Calculated properties

The (10-11) face of Ir2CaP2 in No. 154 was studied in r²SCAN, where its surface energy σ equals 1.40 J m⁻².
Within r2SCAN+rVV10, ScBi2YO8 in No. 15 is found to have a volume of 12.8 Å^3/atom.
InAl3Sb4 in Pmn21 was studied in r2SCAN+rVV10, where its volume equals 30.4 Å^3/atom.
Within r2SCAN+U, LiZn5Ni24O30 in C2/m is found to have a bulk modulus B of 205 GPa.
MgZn3O4 in Cm was studied in r²SCAN, where its density equals 5.00 g/cm³, its formation energy ΔE_cp relative to the most competing phases equals 25 meV per atom and its energy of cohesion equals 4.13 eV/atom.
CaLiAs in No. 194 was studied in HSE06, where its calculated electronic band gap equals 1.64 eV.
KLiAgSbSe4 in I-4 was studied in an optimally tuned hybrid with spin-orbit coupling, where its calculated electronic band gap equals 2.10 eV.
Within r²SCAN, the (10-11) face of Be27PoS26 in No. 160 (remark: may be polar) is found to have a surface energy σ of 0.75 J m⁻².
Mo3O14N2 in No. 44 was studied in rev-vdW-DF2, where its volume equals 12.1 Å^3/atom.
Within r²SCAN, the (010) face of ReNb3AgY11O28 in No. 1 is found to have a surface energy σ of 1.00 J m⁻².
AgPt2Se3 in P-3m1 was studied in r2SCAN+rVV10, where its volume equals 20.3 Å^3/atom.
Within r²SCAN, Bi9Au9Ba8 in No. 186 is found to have a ΔE_f of -0.82 eV/atom.
Within r2SCAN+rVV10, Sn2Al3Ru8Ta3 in No. 221 is found to have a net magnetic moment μ of 0.00 μ_B/atom.
Ti50Cs in No. 87 was studied in PBEsol, where its volume equals 17.0 Å^3/atom.
Zr3Sb in No. 86 was studied in r²SCAN, where its net magnetic moment μ equals 0.00 μ_B/atom.
CsC4 in No. 51 was studied in HSE06, where its calculated electronic band gap equals 0.00 eV.
Within r2SCAN+rVV10, Sn2Sr3Se5 in No. 12 is found to have a net magnetic moment μ of 0.00 μ_B/atom.
Within r²SCAN, Ni3Pt4 in R3 is found to have a volume of 13.6 Å^3/atom.
In2Mg10O13 in No. 2 was studied in r²SCAN, where its net magnetic moment μ equals 0.00 μ_B/atom.
Within HSE06, TaNiBiCaO6 in No. 7 is found to have a volume of 12.1 Å^3/atom.
Cs11Sb3O13 in No. 2 was studied in r²SCAN, where its net magnetic moment μ equals 0.00 μ_B/atom.
Within LDA, W2Zr7Ge2C8 in No. 194 is found to have a volume of 12.9 Å^3/atom.
Within r²SCAN, Cu4Pt7Ti3 in No. 65 is found to have a volume of 14.1 Å^3/atom.
Within r2SCAN+rVV10, BiLu2O2 in No. 139 is found to have a rigidity modulus of 40 GPa and a modulus of elasticity of 104 GPa.